amorphous InGaZnO4, Zn atom (neighbours O at 1.85, 1.90 and 2.00 Å; nearest metal Zn at 3.00 Å; 2.04 Å from the defect) at an O vacancy (charge +2; the missing O was bonded to 1 Ga and 2 Zn; nearest metals Zn at 2.0 Å, Zn at 2.0 Å, Ga at 2.6 Å, Ga at 2.9 Å and In at 3.7 Å)
functional: HSE06 ΔSCF on r²SCAN geometries
remark: not checked against measurements; a learned potential made the glass; includes a lasting rearrangement of the glass; without the cell's charged background, about 0.2 eV higher per unit of positive charge
Zn 2p core-level binding energy shift relative to the Zn average in the defect-free film: 0.99 eV

amorphous In-Ga-Zn oxide (In:Ga:Zn = 2:1:3), Zn atom (neighbours O at 1.92, 2.01 and 2.13 Å; H at 1.59 Å; nearest metal Zn at 2.86 Å; 1.59 Å from the defect) at interstitial H (charge -1; as H on metal; nearest metals Zn at 1.6 Å, Zn at 1.7 Å, In at 2.9 Å, In at 3.1 Å and Zn at 3.3 Å)
functional: r²SCAN ΔSCF
remark: not checked against measurements; a learned potential made the glass; usually not the lowest form at this charge; without the cell's charged background, about 0.2 eV higher per unit of positive charge
Zn 2p core-level binding energy shift relative to the Zn average in the defect-free film: 0.41 eV

amorphous InGaZnO_x (In/Ga/Zn molar ratio 1/1/2), Zn atom (neighbours O at 1.92, 1.97, 1.98 and 2.06 Å; nearest metal Zn at 2.86 Å), pristine, quenched model 3
functional: LAK ΔSCF on r²SCAN geometries
remark: not checked against measurements; a learned potential made the glass
Zn 2p core-level binding energy shift relative to the Zn average in the defect-free film: -0.28 eV

amorphous Ga-Zn oxide (Ga:Zn = 1:5), Zn atom (neighbours O at 1.92, 1.97 and 2.00 Å; H at 1.67 Å; nearest metal Zn at 2.97 Å; 1.67 Å from the defect) at an O vacancy holding one H (charge +1; as H on metal; the missing O was bonded to 4 Zn; nearest metals Zn at 1.7 Å, Zn at 2.1 Å, Zn at 2.8 Å, Zn at 3.2 Å and Zn at 3.6 Å)
functional: LAK ΔSCF on r²SCAN geometries
remark: not checked against measurements; a learned potential made the glass; includes a lasting rearrangement of the glass; without the cell's charged background, about 0.2 eV higher per unit of positive charge
Zn 2p core-level binding energy shift relative to the Zn average in the defect-free film: 0.02 eV

amorphous In-Zn-O with In:Zn = 1:5, Zn atom (with a share of the trapped electrons; neighbours O at 1.97, 1.98 and 2.00 Å; nearest metal In at 2.80 Å; 4.17 Å from the defect) at interstitial H (charge -1; as a hydroxyl; nearest metals Zn at 2.4 Å, Zn at 2.4 Å, Zn at 2.6 Å, Zn at 2.8 Å and Zn at 2.9 Å)
functional: LAK ΔSCF on r²SCAN geometries
remark: not checked against measurements; a learned potential made the glass; it may ionize in a larger cell; metals trap two of the electrons, and in HSE06 such forms are almost never as stable as charge +1; includes a lasting rearrangement of the glass; without the cell's charged background, about 0.2 eV higher per unit of positive charge
Zn 2p core-level binding energy shift relative to the Zn average in the defect-free film: -0.09 eV

amorphous Ga-Zn-O with Ga:Zn = 1:1, Zn atom (neighbours O at 1.98, 2.04 and 2.09 Å; H at 1.68 Å; nearest metal Zn at 2.98 Å; 1.6 Å from the defect) at an O vacancy holding one H (charge +1; as H on metal; the missing O was bonded to 2 Ga and 2 Zn; nearest metals Zn at 1.6 Å, Zn at 1.9 Å, Ga at 3.1 Å, Zn at 3.1 Å and Ga at 3.2 Å)
functional: r²SCAN ΔSCF
remark: not checked against measurements; a learned potential made the glass; includes a lasting rearrangement of the glass; without the cell's charged background, about 0.2 eV higher per unit of positive charge
Zn 2p core-level binding energy shift relative to the Zn average in the defect-free film: 0.29 eV

amorphous InGaZnO_x (In/Ga/Zn molar ratio 5/1/6), Zn atom (neighbours O at 1.94, 1.99 and 2.14 Å; H at 1.58 Å; nearest metal Zn at 2.77 Å; 1.58 Å from the defect) at an O vacancy holding one H (charge -1; as H on metal; the missing O was bonded to 2 In and 2 Zn; nearest metals Zn at 1.8 Å, In at 2.0 Å, Zn at 2.3 Å, In at 2.7 Å and In at 3.7 Å)
functional: LAK ΔSCF on r²SCAN geometries
remark: not checked against measurements; a learned potential made the glass; it may ionize in a larger cell; metals trap two of the electrons, and in HSE06 such forms are almost never as stable as charge +1; without the cell's charged background, about 0.2 eV higher per unit of positive charge
Zn 2p core-level binding energy shift relative to the Zn average in the defect-free film: 0.06 eV

amorphous InGaZnO_x (In/Ga/Zn molar ratio 1/3/6), Zn atom (with a share of the trapped electrons; neighbours O at 1.94, 2.02 and 2.49 Å; nearest metal Zn at 2.49 Å; 4.71 Å from the defect) at an O vacancy holding one H (charge -1; as H on metal; the missing O was bonded to 1 In and 2 Zn; nearest metals Zn at 1.8 Å, In at 2.1 Å, Zn at 2.8 Å, Zn at 2.8 Å and Zn at 3.0 Å)
functional: r²SCAN ΔSCF
remark: not checked against measurements; a learned potential made the glass; it may ionize in a larger cell; metals trap two of the electrons, and in HSE06 such forms are almost never as stable as charge +1; without the cell's charged background, about 0.2 eV higher per unit of positive charge
Zn 2p core-level binding energy shift relative to the Zn average in the defect-free film: -0.33 eV

amorphous InGaZnO_x (In/Ga/Zn molar ratio 2/2/1), Zn atom (neighbours O at 1.89, 1.95, 1.98 and 2.22 Å; nearest metal In at 3.14 Å), pristine, quenched model 2
functional: HSE06 ΔSCF on r²SCAN geometries
remark: not checked against measurements; a learned potential made the glass
Zn 2p core-level binding energy shift relative to the Zn average in the defect-free film: -0.18 eV

amorphous InGaZnO_x (In/Ga/Zn molar ratio 4/2/3), Zn atom (neighbours O at 1.88, 1.96, 1.97 and 2.02 Å; nearest metal Zn at 2.98 Å; 2.59 Å from the defect) at interstitial H (charge +1; as a hydroxyl; nearest metals Zn at 2.4 Å, In at 2.5 Å, Zn at 2.6 Å, In at 2.7 Å and Ga at 3.0 Å)
functional: LAK ΔSCF on r²SCAN geometries
remark: not checked against measurements; a learned potential made the glass; without the cell's charged background, about 0.2 eV higher per unit of positive charge
Zn 2p core-level binding energy shift relative to the Zn average in the defect-free film: 0.46 eV

amorphous In-Zn-O with In:Zn = 1:1, Zn atom (neighbours O at 1.91, 1.94, 2.03 and 2.03 Å; nearest metal Zn at 2.94 Å; 4.0 Å from the defect) at an O vacancy (charge +2; the missing O was bonded to 4 In; nearest metals In at 2.1 Å, In at 2.3 Å, In at 2.6 Å, In at 2.7 Å and Zn at 3.0 Å)
functional: LAK ΔSCF on r²SCAN geometries
remark: not checked against measurements; a learned potential made the glass; includes a lasting rearrangement of the glass; without the cell's charged background, about 0.2 eV higher per unit of positive charge
Zn 2p core-level binding energy shift relative to the Zn average in the defect-free film: -0.06 eV

amorphous In-Ga-Zn oxide (In:Ga:Zn = 2:1:1), Zn atom (neighbours O at 1.91, 2.02, 2.02 and 2.08 Å; nearest metal In at 3.10 Å; 2.41 Å from the defect) at interstitial H (charge +1; as a hydroxyl; nearest metals Zn at 2.4 Å, In at 2.6 Å, Zn at 2.6 Å, Ga at 2.7 Å and In at 2.8 Å)
functional: HSE06 ΔSCF on r²SCAN geometries
remark: not checked against measurements; a learned potential made the glass; includes a lasting rearrangement of the glass; without the cell's charged background, about 0.2 eV higher per unit of positive charge
Zn 2p core-level binding energy shift relative to the Zn average in the defect-free film: 0.39 eV

atomistic model 2 of the all-amorphous SiO₂-on-InGaZnO₄ stack, Zn atom (bonded to 1 N at 1.93 Å and 3 O at 1.99 to 2.18 Å; bonded to the added N; 2.1 Å into the amorphous InGaZnO4 from the interface) at N on O's site with added H (charge 0; 0.6 Å into the amorphous InGaZnO4 from the interface) in a stack
functional: PBEsol ΔSCF on HSE06 geometries
remark: atoms' shifts narrowly missed their lab check; one small model of the interface
change in the same atom's Zn 2p binding energy on introducing the defect: 0.03 eV
Zn 2p binding-energy shift excluding final-state screening, vs. the same atom with no defect: 0.16 eV
final-state contribution to the Zn 2p core-level shift relative to the same atom without the defect: -0.13 eV

amorphous In-Zn oxide (In:Zn = 1:3), Zn atom (neighbours O at 1.94, 1.98, 1.99 and 2.08 Å; nearest metal Zn at 2.69 Å), defect-free, quenched sample 4
functional: r²SCAN ΔSCF
remark: not checked against measurements; a learned potential made the glass
Zn 2p core-level binding energy shift relative to the Zn average in the defect-free film: -0.14 eV

amorphous InGaZnO_x (In/Ga/Zn molar ratio 1/2/1), Zn atom (neighbours O at 1.87, 1.87 and 2.04 Å; nearest metal Ga at 3.18 Å; 2.24 Å from the defect) at an O vacancy (charge +2; the missing O was bonded to 1 Ga and 3 Zn; nearest metals Zn at 2.2 Å, Zn at 2.4 Å, Ga at 2.7 Å, Zn at 2.9 Å and In at 3.5 Å)
functional: r²SCAN ΔSCF
remark: not checked against measurements; a learned potential made the glass; without the cell's charged background, about 0.2 eV higher per unit of positive charge
Zn 2p core-level binding energy shift relative to the Zn average in the defect-free film: 0.91 eV

amorphous Ga-Zn-O with Ga:Zn = 1:2, Zn atom (neighbours O at 1.92, 2.05, 2.10 and 2.12 Å; nearest metal Ga at 2.76 Å; 2.42 Å from the defect) at an O vacancy (charge +2; the missing O was bonded to 2 Ga and 2 Zn; nearest metals Ga at 2.1 Å, Zn at 2.4 Å, Zn at 2.8 Å, Ga at 3.0 Å and Zn at 3.4 Å)
functional: r²SCAN ΔSCF
remark: not checked against measurements; a learned potential made the glass; includes a lasting rearrangement of the glass; without the cell's charged background, about 0.2 eV higher per unit of positive charge
Zn 2p core-level binding energy shift relative to the Zn average in the defect-free film: 0.54 eV